According to DFT (r2SCAN), orthorhombic Tm3Cu4Si4(1 1 0) surface (Immm) (remark: on (110), with the saddle 0.35 eV below the gas) has a r2SCAN activation energy for NH3 dissociation from the gas phase of 0.00 eV.